Within WC, BaMn₄O₈ (R3̄m) is found to have a density of states within about 0.4 eV of the Fermi level of 0.398 states/eV per atom, a spin polarisation near the Fermi level of -99.05 % and a largest spin moment on one atom of 2.340 μB.
TaZr5C4Si2 (P-3m1) was studied in PBE+SOC, where its density of states within about 0.4 eV of the Fermi level equals 0.281 states/eV per atom.
Within rev-vdW-DF2, NbW₃Se₈ (P6̄m2) (on the lattice of NbW3S8) (remark: doubtful) is found to have a density of states within about 0.4 eV of the Fermi level of 0.235 states/eV per atom.
Within r2SCAN+rVV10, Mo₃VSe₄Te₄ (Cm) (+1% uniaxial strain along [100], other dimensions held) is found to have a density of states within about 0.4 eV of the Fermi level of 0.455 states/eV per atom, an energy relative to the unstrained cell of 0.205 meV/atom and a uniaxial stress, positive in tension of 0.382 GPa.
TiNbO₄ (Pmma) (-0.75% uniaxial strain along [010]) was studied in SCAN (remark: doubtful: the average over energy may be far from the value at the Fermi level itself, and can even change the other way), where its density of states within about 0.4 eV of the Fermi level equals 0.597 states/eV per atom.
Within WC, OsC2 (Pmmn) (on the lattice of OsB2) is found to have a density of states within about 0.4 eV of the Fermi level of 0.327 states/eV per atom.
Within PBEsol, D023 MnPd3 (I4/mmm) (no spin) is found to have a density of states within about 0.4 eV of the Fermi level of 1.931 states/eV per atom and an energy relative to the ferromagnetic start of 1435 meV per Mn atom.
Within PBEsol, MoV3O8 (C2/m) (+0.75% biaxial strain in the (001) plane) is found to have a density of states within about 0.4 eV of the Fermi level of 0.600 states/eV per atom, a spin polarisation near the Fermi level of 40.16 %, a largest spin moment on one atom of 0.921 μB, an energy relative to the unstrained cell of 0.807 meV/atom and a mean in-plane stress, positive in tension of 1.792 GPa.
Sc2TaNbN4 (P3m1) (-1.2% biaxial strain in the (11-20) plane) was studied in PBE, where its density of states within about 0.4 eV of the Fermi level equals 0.116 states/eV per atom, its energy relative to the unstrained cell equals 5.900 meV/atom and its mean in-plane stress, positive in tension equals -7.051 GPa.
Within optB88-vdW, InGaBSb₃ (Cm) (+2% uniaxial strain along [010]) is found to have a density of states within about 0.4 eV of the Fermi level of 0.106 states/eV per atom.
Ga₄C (R3̄m) (-0.5% biaxial strain in the (0001) plane) was studied in PBEsol, where its density of states within about 0.4 eV of the Fermi level equals 0.245 states/eV per atom.
Hf2MnCo (I4/mmm) was studied in RPBE (remark: doubtful: the average over energy may be far from the value at the Fermi level itself, and can even change the other way), where its density of states within about 0.4 eV of the Fermi level equals 0.633 states/eV per atom.
Within PBE+D3(BJ), SbB₂N₃ (Cmc2₁) is found to have a density of states within about 0.4 eV of the Fermi level of 0.180 states/eV per atom.
Sc₅VN₆ (P3̄m1) was studied in PBE, where its density of states within about 0.4 eV of the Fermi level equals 0.211 states/eV per atom.
Within PBEsol, AgPd₆AuSn₄ (P3̄m1) (at 3 GPa) (remark: doubtful) is found to have a density of states within about 0.4 eV of the Fermi level of 0.368 states/eV per atom.
Within PBE, Nb2TaGeO8 (Pmm2) (at 2 GPa) is found to have a density of states within about 0.4 eV of the Fermi level of 0.357 states/eV per atom.
ZrTi₃N₄ (Imma) was studied in PBE, where its density of states within about 0.4 eV of the Fermi level equals 0.436 states/eV per atom and its energy relative to the P4/mmm order equals 0.593 meV/atom.
ZrV₅CN₅ (P3m1) (+2% biaxial strain in the (0001) plane, other dimensions held) was studied in r2SCAN, where its density of states within about 0.4 eV of the Fermi level equals 0.451 states/eV per atom and its mean in-plane stress, positive in tension equals 13.44 GPa.
Within PBE, HfTa₂Si₃C₆ (P3m1) is found to have a density of states within about 0.4 eV of the Fermi level of 0.195 states/eV per atom.
rhombohedral B₁₃C₂ was studied in PBEsol, where its density of states within about 0.4 eV of the Fermi level equals 0.205 states/eV per atom.
Within PBEsol, Cu₁₂As₄S₁₃ (I4̄3m) is found to have a density of states within about 0.4 eV of the Fermi level of 0.339 states/eV per atom.
GaB₅N₃P₃ (P3m1) was studied in r2SCAN+rVV10, where its density of states within about 0.4 eV of the Fermi level equals 0.252 states/eV per atom.
Within LDA, PbSi3Ge4 (P3m1) is found to have a density of states within about 0.4 eV of the Fermi level of 0.162 states/eV per atom.
Within PBEsol, Fe₇Co₄Ni₃ (P4mm) (+0.75% shear strain between [110] and [001]) is found to have a density of states within about 0.4 eV of the Fermi level of 1.059 states/eV per atom, a spin polarisation near the Fermi level of -68.07 %, a largest spin moment on one atom of 2.705 μB, an energy relative to the unstrained cell of 0.238 meV/atom and a shear stress of 0.917 GPa.
Within PBE, Mg₂ScV (Pmmm) (spins alternating (010) planes) is found to have a density of states within about 0.4 eV of the Fermi level of 0.889 states/eV per atom, a largest spin moment on one atom of 2.505 μB and an energy relative to the ferromagnetic start of -93.11 meV per V atom.
Within SCAN, Si7C4Ge3 (R3m) (at 1.5 GPa) is found to have a density of states within about 0.4 eV of the Fermi level of 0.234 states/eV per atom.
WNb2Mo3Co7 (R3m) (-0.75% biaxial strain in the (11-20) plane) was studied in PBEsol, where its density of states within about 0.4 eV of the Fermi level equals 1.160 states/eV per atom, its spin polarisation near the Fermi level equals -5.70 %, its largest spin moment on one atom equals 0.954 μB, its energy relative to the unstrained cell equals 2.403 meV/atom and its mean in-plane stress, positive in tension equals -4.154 GPa.
Within r2SCAN, CdNi2O4 (Fd-3m) (spins ferromagnetic) is found to have a density of states within about 0.4 eV of the Fermi level of 0.435 states/eV per atom, a spin polarisation near the Fermi level of 99.94 % and a largest spin moment on one atom of 0.956 μB.
Within r2SCAN, Y₂Al₂GeSi (C2/m) is found to have a density of states within about 0.4 eV of the Fermi level of 0.282 states/eV per atom.
Within LAK, Pb₂MnCdO₄ (P4/mmm) is found to have a density of states within about 0.4 eV of the Fermi level of 0.111 states/eV per atom and a largest spin moment on one atom of 2.897 μB.
orthorhombic PtSi (Pnma) was studied in PBEsol, where its density of states within about 0.4 eV of the Fermi level equals 0.256 states/eV per atom.
Ti3NbCo8 (R3m) (+3% biaxial strain in the (11-20) plane, other dimensions held) was studied in PBEsol, where its density of states within about 0.4 eV of the Fermi level equals 1.555 states/eV per atom, its energy relative to the unstrained cell equals 32.60 meV/atom and its mean in-plane stress, positive in tension equals 14.47 GPa.